| compound | space group | system | method | remark | result |
|---|---|---|---|---|---|
| the reaction SiH2* → SiH* + H* on Ni(111) | - | - | optB88-vdW//rev-vdW-DF2 | not checked against measurements | ΔEr (each adsorbed species calculated separately) -0.32 eV |
| TiBr4 adsorbed on the Si-terminated TiSi(210) surface (b < c < a) | - | - | rev-vdW-DF2 | this method missed its lab check | adsorption energy (negative values indicate binding) -2.52 eV; formation energy w.r.t. Ti(s) + HBr(g) + H2(g) -7.41 eV |
| gaseous MoCp(NH2) | - | name: amido(cyclopentadienyl)molybdenum | CCSD(T)//ωB97X-D3(BJ) | not checked against measurements | first vertical ionization energy 6.22 eV; adiabatic ionization energy 6.05 eV |
| melt-quenched amorphous InGaZnO4 (quench rate 3 K/ps) | - | Ga atom (bonded to 5 O; 3.47 Å from the defect) at an O vacancy holding two H (charge +2; as one H on metal and a hydroxyl; the missing O was bonded to 2 In, 1 Ga and 1 Zn; nearest metals Ga at 1.9 Å, Zn at 2.1 Å, In at 2.3 Å, In at 2.5 Å and Zn at 3.3 Å) | HSE06 on r2SCAN geometries | such values missed their lab check; a learned potential made the glass | ⁷¹Ga QCC (C_Q) 13.4 MHz |
| Au3K2 | Immm | r2SCAN structure, axes a < b < c | LAK + Boltzmann transport with a constant mean free path | the same calculation in r2SCAN missed its lab check; so anisotropic that a polycrystal's value can lie far from the mean | apparent carrier concentration from the magnitude of the mean Hall coefficient at 295 K 1.65 ×10²² cm⁻³; Hall mobility μH at 295 K per nanometer of mean free path 1.38 cm²/(V s) |
| amorphous InGaZnO_x (In/Ga/Zn molar ratio 2/1/2) | - | O atom (neighbours Ga at 1.82 Å (which has 4 O), Zn at 1.88 Å (4 O), In at 2.13 Å (6 O)), defect-free, quenched sample 2, 1 eV broadening, energy scale calibrated to ZnO's measured peak | r2SCAN with half a core hole | such values missed their lab check; a learned potential made the glass | photon energy at which the O K-edge absorption cross section first reaches 0.25 Mb 532.35 eV; O K-edge absorption centroid position in the 528–548 eV window 538.99 eV; photon energy of the 1st of 2 absorption maxima at the oxygen K edge 534.4 eV; hν at the 2nd of 2 O K-edge absorption maxima 536.8 eV |
| BN | F-43m | C on B's site, charge +1, no free-carrier scattering | HSE06 (partly with r2SCAN force constants) + T-matrix and Boltzmann transport | the same calculation in r2SCAN missed its lab check on dopants that give free carriers; the defect's scattering is probably a little low | n_defect for a 10% reduction in κL at 300 K 1.9e+20 cm^-3 |
| Sn in place of one Mo atom 0.7 Å below the stepped Mo(321) surface | - | - | r2SCAN+rVV10 on rescaled rev-vdW-DF2 geometries | the same calculation in rev-vdW-DF2 missed its lab check on pure metals; run without spin, though it may be magnetic | ΔE_sub for host + α-Sn(s) → Sn-substituted host + Mo(s) -1.58 eV; energy change on moving the impurity to this site from an equivalent site 4.0 Å below the surface -2.19 eV |
| the gas-phase dissociative ionization e⁻ + Hthd → (CH3)2CC(OH)CHC(O)C(CH3)3⁺ (rearranged) + CH3 + 2 e⁻ | - | parent molecule: 2,2,6,6-tetramethyl-3,5-heptanedione (enol) | r2SCAN-D4//ωB97X-D3(BJ) | - | thermochemical threshold at 0 K 8.62 eV |
| molybdenum tribromide | P63/mcm | - | RPBE//rev-vdW-DF2 | has imaginary modes; open d shells are described poorly without a U; only collinear orders in a small cell were searched | net magnetisation per formula unit 0.00 Bohr magnetons; largest local moment 2.02 Bohr magnetons |
| diamond (carbon) | - | lattice vacancy (VC), net spin 3 μB at charge -1 and 2 μB at charge -2 | HSE06 | from an extrapolated curve; such barriers missed their lab check, and real ones can be far lower | electron capture barrier Eb (classical, CCD, initial charge state q = -1) 0.43 eV |
| NH3 adsorbed on bare Co(0001) | - | coverage 1.19 per nm², intact | r2SCAN+rVV10 | - | slab deformation energy 0.12 eV; adsorbate distortion energy 0.01 eV; adsorbate-slab interaction energy, excluding deformation energies -1.11 eV; non-local van der Waals contribution to the adsorption energy -0.17 eV; ΔZPVE upon adsorption 0.10 eV; ω_max of the adsorbate (harmonic) 3543 cm⁻¹ |